First-principles data

We ran r2SCAN ΔSCF on r2SCAN+rVV10 geometries on a surface O atom (bonded to Si, and to Sb of the adsorbate; 0.3 Å below the adsorbate-free surface's top heavy atom) beside the adsorbed product of the step O-SbCl2* + H2S → O-SbCl(SH)* + HCl (earlier: SbCl3 binds at O-H and loses Cl as HCl) on hydroxylated α-cristobalite SiO2(101) (single silanols, 4.9 OH/nm²) (coverage = 0.61/nm2) (remark: its lab check passed, but had no case like this; the product may have lower forms; less sure, as electrons probably drifted into a level that the hole pulls down) and found that its O 1s BE (vs. E_vac of the adsorbate-free surface, one-point calibration to experiment) is 537.02 eV, its O 1s binding energy shift relative to the substrate peak is -0.96 eV and its O 1s core-level shift from the substrate line (final-state part only) is -0.77 eV.
When Be on B's site next to C on As's site in cubic BAs in F-43m (in its lowest form at each charge) is calculated with HSE (remark: the pair may not be bound; not checked against measurements), the minimum principal component of the elastic dipole tensor, charge state -2, Fermi level at the valence band maximum (positive for expansion) is -10.9 eV, the elastic dipole P_mid (intermediate eigenvalue, positive for outward expansion of the crystal), charge -2, E_F = VBM is -10.9 eV and the P_max(q = -2, E_F = E_VBM), largest eigenvalue of the elastic dipole tensor (positive = expansion) is -7.6 eV.
When a short-circuited metal-insulator-metal stack (metal: Pt(111), insulator: wurtzite Al0.67Sc0.33N(0001)) (8 cation planes thick, ordered alloy with zigzag chains of the rarer cation, fcc Pt strained to fit the film, abrupt single-domain model, with Ru in place of the metal of the electrode's first plane at its top interface) is calculated with TASK on r2SCAN+rVV10 geometries (remark: not checked against measurements; an electrode reconstructed), the Φ_Bn(P↑) − Φ_Bn(P↓), averaged over both interfaces is -0.09 eV.
We ran r²SCAN on interstitial Pt in Pb2ZrTiO6 in R3m and found that its r_min(Pt–O), charge state q = +5 is 1.96 Å, its r_min(Pt–O), charge state q = +4 is 2.02 Å, its r_min(Pt–O), charge state q = +3 is 2.04 Å and its r_min(Pt–O), charge state q = +2 is 2.04 Å.
We ran PBEsol on HSE06 geometries on Y on Hf's site next to Y on Hf's site in HfO2 in Pca21 (charge -1, spin 1/2, about C1 symmetry, nucleus: Y with 8 O at 2.15 to 3.02 Å, part of the defect, 2.38 Å from the atom with the most spin) (remark: this charge is never the stable one; the electron may be partly the host's own) and found that its integrated spin magnetization in the atom's Voronoi volume is -0.002 electrons.
When a substitutional In atom complexed with a substitutional Pt atom in Si-I (charge 0, spin 1/2, about Cs symmetry, nucleus: Si with 1 Pt at 2.34 Å and 3 Si at 2.34 to 2.35 Å, with the most spin) is calculated with PBEsol on HSE06 geometries, the integrated spin magnetization in the atom's Voronoi volume is 0.156 electrons.
When HCOOH adsorbed on Ru(0001) precovered with 5.9 Cl per nm² (1.02 nm² cell) is calculated with optB88-vdW//rev-vdW-DF2 (remark: the same calculation in rev-vdW-DF2 missed its lab check on clean surfaces), the chemisorption or physisorption energy (negative if bound) is -0.94 eV and the change in adsorption energy relative to the clean surface (positive = weaker binding) is -0.08 eV.
When Ca on Ga's site next to Sn on Ga's site in beta-Ga2O3 in C2/m (charge +1, spin 1/2, on the Ga site with 6 O at a mean 2.00 Å and the Ga site with 6 O at a mean 2.00 Å, about C1 symmetry, nucleus: Ga with 6 O at 1.94 to 2.08 Å, 4.38 Å from the atom with the most spin) is calculated with DD-PBE0 on HSE06 geometries, the ⁶⁹Ga quadrupolar coupling constant C_Q is 11.4 MHz and the integrated spin magnetization in the atom's Voronoi volume is 0.000 electrons.
We ran RPBE on r2SCAN geometries on the recoil ejection of N from the surface of AlN(0001) with every top Al capped, three quarters by OH and one quarter by H2O (momentum imparted along the outward normal to N lying 2.87 Å below the uppermost atom and held to the surface by 4 N-Al bonds, 1.00 nm² surface cell at 0 K) (remark: not checked against measurements) and found that its unrelaxed removal energy of neutral N (all atoms fixed) is 10.50 eV.
We ran HSE06-D3//r2SCAN+rVV10 on Si2H6 adsorbate on the clean (110) face of rutile-structured TiO2 (0.87 intact molecules per nm²) (remark: not checked against measurements; depends on the slab's thickness; at best metastable, as a reacted form is lower in r2SCAN+rVV10) and found that its E_slab+ads − E_slab − E_ads,free is -0.87 eV.
When NH3* + O* → NH2* + OH* over Ir(111) at an O precoverage of 9.7 per nm² (cell cross-section 1.03 nm^2) is calculated with r2SCAN+rVV10//rev-vdW-DF2 (remark: not checked against measurements; the layer rearranges into a higher form than its reference, and a lower one may exist; the search may have missed a lower arrangement of the layer), the ΔE_rxn (species adsorbed separately) is 0.72 eV.
We ran harmonic transition-state theory on r2SCAN+rVV10//rev-vdW-DF2 on the reaction SiH2I2* → SiHI2* + H* on Si-terminated NiSi2(111) precovered with 5.2 CH2CHCH2 per nm² (cell cross-section 1.15 nm^2) (remark: the same calculation in rev-vdW-DF2 missed its lab check on clean surfaces' barriers; the surface itself rearranges; the layer rearranges into a higher form than its reference, and a lower one may exist; the layer has a lower arrangement that the search missed; the search may have missed a lower arrangement of the layer; the barrier may be too low, as DFT didn't follow the whole path) and found that its 300 °C reverse rate constant per site at unit coverages, log10(k/s⁻¹) is 2.8.
We ran LAK on r2SCAN geometries on an O atom (bonded to 2 In and 2 Zn; 3.02 Å from the defect) at an O vacancy with one H 2.9 Å away (charge -1; as H on metal; the missing O was bonded to 2 Ga and 1 Zn; the metals nearest to the vacant site are In at 2.1 Å, In at 2.1 Å, Zn at 2.2 Å, Zn at 3.3 Å and Ga at 3.4 Å) in amorphous mixed oxide of indium, gallium and zinc in the atomic proportions 2:1:2 (remark: such values missed their lab check; a learned potential made the glass; it may ionize in a larger cell; metals trap two of the electrons, and in HSE06 such forms are almost never as stable as charge +1; includes a lasting rearrangement of the glass) and found that its nuclear quadrupole coupling constant C_Q of ¹⁷O is -2.86 MHz.
When Re on Ga's site in wurtzite GaN in P63mc (charge +3, spin 1/2, about Cs symmetry, nucleus: Ga with 4 N at 1.92 to 2.08 Å, 3.28 Å from the atom with the most spin, mean of 2 alike) is calculated with DD-PBE0 on HSE06 geometries (remark: the isotropic part lacks core polarization), the isotropic hyperfine parameter a(⁶⁹Ga) is 41.7 MHz and the b(⁶⁹Ga) (axial hf term, A∥ = a + 2b) is 6.00 MHz.
We ran HSE06 on r2SCAN geometries on an O atom (bonded to 3 In; 3.01 Å from the defect) at an O vacancy (charge +2; the missing O was bonded to 3 In; nearest metals In at 2.0 Å, In at 2.3 Å, Zn at 3.3 Å, In at 3.3 Å and In at 3.6 Å) in amorphous In-Zn oxide (In:Zn = 2:1) (remark: such values missed their lab check; a learned potential made the glass; the structure isn't a minimum in HSE06; includes a lasting rearrangement of the glass) and found that its nuclear quadrupole coupling constant C_Q of ¹⁷O is 4.78 MHz.
When gaseous SiClI2 (name: chlorodiiodosilyl radical) is calculated with binary-encounter-Bethe (BEB) theory on G0W0 levels//ωB97X-D3(BJ) (remark: not checked against measurements), the peak position of the electron-impact ionization cross section is 56 eV.